Computed values

* BaNi$_{2}$Sn$_{2}$O$_{7}$ (barium nickel tin oxide) (space group I4/mmm): r2SCAN+U energy separation to the next valence band of the same spin 0.00 eV
* Li$_{2}$Mn$_{3}$TeO$_{8}$ (space group C2/c): r2SCAN+U energy separation to the next valence band of the same spin 0.39 eV
* Sr$_{2}$MoO$_{4}$ (strontium molybdenum oxide) (space group Pbca): r2SCAN+U energy separation to the next valence band of the same spin 0.00 eV
* KRhTeO$_{6}$ (space group P312): r2SCAN energy separation to the next valence band of the same spin 0.35 eV
* Y6RuCl10 (space group P-1): r2SCAN+rVV10 energy separation to the next valence band of the same spin 0.15 eV
* Sr$_{3}$TiV$_{2}$O$_{9}$ (strontium titanium vanadium oxide) (space group C2): r2SCAN+U energy separation to the next valence band of the same spin 0.00 eV
* Cs$_{3}$NaNp$_{2}$Te$_{6}$ (cesium sodium neptunium telluride) (space group C2/m): r2SCAN+rVV10 energy separation to the next valence band of the same spin 0.00 eV
* BiMn$_{2}$O$_{6}$ (bismuth manganese oxide) (space group P$\bar{3}$1m): r2SCAN+U energy separation to the next valence band of the same spin 0.16 eV
* Bi$_{3}$O$_{2}$(AsO$_{4}$)$_{2}$ (space group P$\bar{1}$): r2SCAN energy separation to the next valence band of the same spin 0.10 eV
* Ni(UO$_{2}$)$_{2}$(AsO$_{4}$)$_{2}$·12H$_{2}$O (space group P$\bar{1}$): r2SCAN+U+rVV10 energy separation to the next valence band of the same spin 0.17 eV, energy spacing ΔE between the α- and β-spin valence-band tops 0.22 eV
* Pr$_{3}$ReO$_{7}$ (praseodymium rhenium oxide) (space group Cmcm): r2SCAN energy separation to the next valence band of the same spin 0.02 eV
* Ba$_{2}$Gd$_{2}$Si$_{4}$O$_{13}$ (space group C2/c): r2SCAN energy separation to the next valence band of the same spin 0.00 eV
* KCu$_{2}$VCl$_{8}$ (potassium copper vanadium chloride) (space group P$\bar{1}$): r2SCAN+rVV10 energy separation to the next valence band of the same spin 0.24 eV
* SmMn$_{2}$O$_{5}$ (samarium manganese oxide) (space group Pbam): r2SCAN+U energy separation to the next valence band of the same spin 0.00 eV
* CsKCo$_{2}$Br$_{8}$ (cesium potassium cobalt bromide) (space group P$\bar{1}$): r2SCAN+U+rVV10 energy separation to the next valence band of the same spin 0.01 eV
* Cr-Co-Ru-Al compound CrCoRuAl (space group F$\bar{4}$3m): r2SCAN energy separation to the next valence band of the same spin 0.06 eV